With GW (G0W0 from PBE), we obtain for Zn2SSe in P3m1 a calculated band gap of 2.8 eV.